rutile MoO₂ (space group P4₂/mnm, tetragonal) | PBEsol+DMFT | largest screened d-shell local moment in the paramagnetic phase 1.590 μB | largest instantaneous d-shell magnetic moment 2.103 μB
WC-type MoP, biaxially strained by +0.5% in the (0001) plane | PBEsol+DMFT | largest screened d-shell local moment in the paramagnetic phase 0.091 μB | largest instantaneous d-shell magnetic moment 1.718 μB | quasiparticle mass enhancement 1.093
FeSi (space group Pm3̄m, cubic) | PBEsol+DMFT | largest screened d-shell local moment in the paramagnetic phase 0.124 μB | largest instantaneous d-shell magnetic moment 1.550 μB | quasiparticle mass enhancement 1.293
ScTiAl₄ (space group F4̄3m, cubic) | PBEsol+DMFT | largest screened d-shell local moment in the paramagnetic phase 0.267 μB | largest instantaneous d-shell magnetic moment 1.678 μB | quasiparticle mass enhancement 1.173
MnIrCoGe (space group F4̄3m, cubic) | PBEsol+DMFT | largest screened d-shell local moment in the paramagnetic phase 3.596 μB | largest instantaneous d-shell magnetic moment 3.747 μB
Zr5MoC2N4 (space group P-6m2) | PBEsol+DMFT | largest screened d-shell local moment in the paramagnetic phase 0.183 μB | largest instantaneous d-shell magnetic moment 1.675 μB | quasiparticle mass enhancement 1.072
Ti₂Sn (space group I4/mmm, tetragonal) | PBEsol+DMFT | largest screened d-shell local moment in the paramagnetic phase 0.170 μB | largest instantaneous d-shell magnetic moment 1.679 μB | quasiparticle mass enhancement 1.219
NbWAl (space group Imma, orthorhombic) | PBEsol+DMFT | largest screened d-shell local moment in the paramagnetic phase 0.110 μB | largest instantaneous d-shell magnetic moment 1.743 μB | quasiparticle mass enhancement 1.074
Au₂PdSn (space group R3m, rhombohedral) | PBEsol+DMFT | largest screened d-shell local moment in the paramagnetic phase 0.014 μB | largest instantaneous d-shell magnetic moment 0.650 μB | quasiparticle mass enhancement 1.010
Nb₂ZnC (space group P6₃/mmc, hexagonal) | PBEsol+DMFT | largest screened d-shell local moment in the paramagnetic phase 0.054 μB | largest instantaneous d-shell magnetic moment 1.708 μB | quasiparticle mass enhancement 1.090
PdNiP (space group P-62m) | PBEsol+DMFT | largest screened d-shell local moment in the paramagnetic phase 0.045 μB | largest instantaneous d-shell magnetic moment 0.990 μB | quasiparticle mass enhancement 1.164
MgAl₂TiO₆ (space group R3, rhombohedral) | PBEsol+DMFT | largest screened d-shell local moment in the paramagnetic phase 0.042 μB | largest instantaneous d-shell magnetic moment 1.156 μB
CoGe2 (space group Pnnm) | PBEsol+DMFT | largest screened d-shell local moment in the paramagnetic phase 0.182 μB | largest instantaneous d-shell magnetic moment 1.367 μB | quasiparticle mass enhancement 1.272
Na₂MoBr₆ (space group R3̄, rhombohedral), -1.5% strain applied along the [112̄0] axis | PBEsol+DMFT | largest screened d-shell local moment in the paramagnetic phase 1.929 μB | largest instantaneous d-shell magnetic moment 2.366 μB | quasiparticle mass enhancement 3.261
Ta2MoSe4Te2 (space group P3m1), -3.6% uniaxial strain along [11-20], other dimensions held | PBEsol+DMFT | largest screened d-shell local moment in the paramagnetic phase 0.089 μB | largest instantaneous d-shell magnetic moment 1.789 μB | quasiparticle mass enhancement 1.009
Rh₅Cd (space group P4/mmm, tetragonal) | PBEsol+DMFT | largest screened d-shell local moment in the paramagnetic phase 0.152 μB | largest instantaneous d-shell magnetic moment 1.330 μB | quasiparticle mass enhancement 1.247
Ni4CuAgAl6 (space group C2/m) | PBEsol+DMFT | largest screened d-shell local moment in the paramagnetic phase 0.039 μB | largest instantaneous d-shell magnetic moment 0.928 μB | quasiparticle mass enhancement 1.106
Cr3Si-type Mo₃Al | PBEsol+DMFT | largest screened d-shell local moment in the paramagnetic phase 0.078 μB | largest instantaneous d-shell magnetic moment 1.755 μB | quasiparticle mass enhancement 1.104
Ba₂Fe₂Rh₂BiAs₃ (space group C2, monoclinic) | PBEsol+DMFT | largest screened d-shell local moment in the paramagnetic phase 0.651 μB | largest instantaneous d-shell magnetic moment 1.950 μB | quasiparticle mass enhancement 1.441
Zr₂FeIn (space group P4/mmm, tetragonal) | PBEsol+DMFT | largest screened d-shell local moment in the paramagnetic phase 0.737 μB | largest instantaneous d-shell magnetic moment 1.835 μB | quasiparticle mass enhancement 1.672
hexagonal perovskite BaNiO₃ | PBEsol+DMFT | largest screened d-shell local moment in the paramagnetic phase 0.000 μB | largest instantaneous d-shell magnetic moment 1.181 μB
RhNiP (space group F4̄3m, cubic) | PBEsol+DMFT | largest screened d-shell local moment in the paramagnetic phase 0.065 μB | largest instantaneous d-shell magnetic moment 1.201 μB | quasiparticle mass enhancement 1.187
YMn2Cd (space group R3m) | PBEsol+DMFT | largest screened d-shell local moment in the paramagnetic phase 1.317 μB | largest instantaneous d-shell magnetic moment 2.437 μB | quasiparticle mass enhancement 2.010
ε-Ti₂N | PBEsol+DMFT | largest screened d-shell local moment in the paramagnetic phase 0.080 μB | largest instantaneous d-shell magnetic moment 1.562 μB | quasiparticle mass enhancement 1.182
NbSnS₄ (space group C2/m, monoclinic) | PBEsol+DMFT | largest screened d-shell local moment in the paramagnetic phase 0.223 μB | largest instantaneous d-shell magnetic moment 1.671 μB | quasiparticle mass enhancement 1.143
HfMoCN (space group P31m, trigonal) | PBEsol+DMFT | largest screened d-shell local moment in the paramagnetic phase 0.192 μB | largest instantaneous d-shell magnetic moment 1.753 μB | quasiparticle mass enhancement 1.079
LaRuSi (space group P4/nmm, tetragonal) | PBEsol+DMFT | largest screened d-shell local moment in the paramagnetic phase 0.079 μB | largest instantaneous d-shell magnetic moment 1.448 μB | quasiparticle mass enhancement 1.040
TiPdAl (space group P6₃/mmc, hexagonal) | PBEsol+DMFT | largest screened d-shell local moment in the paramagnetic phase 0.209 μB | largest instantaneous d-shell magnetic moment 1.652 μB | quasiparticle mass enhancement 1.187
V₄Cr₂N₃ (space group C2, monoclinic), in the unit cell of Nb₂V₄N₃ | PBEsol+DMFT | largest screened d-shell local moment in the paramagnetic phase 1.106 μB | largest instantaneous d-shell magnetic moment 2.382 μB | quasiparticle mass enhancement 1.792
CoNi2Cu (space group R-3m) | PBEsol+DMFT | largest screened d-shell local moment in the paramagnetic phase 1.030 μB | largest instantaneous d-shell magnetic moment 1.682 μB | quasiparticle mass enhancement 2.397
ordered Sr₀.₅Ca₀.₅IrFeSi₂ (space group C222, orthorhombic), in the unit cell of SrCaIr₂Fe₂Ge₄ | PBEsol+DMFT | largest screened d-shell local moment in the paramagnetic phase 0.455 μB | largest instantaneous d-shell magnetic moment 1.753 μB | quasiparticle mass enhancement 1.389
Sr2MnO3 (space group Immm) | PBEsol+DMFT | largest screened d-shell local moment in the paramagnetic phase 4.607 μB | largest instantaneous d-shell magnetic moment 4.647 μB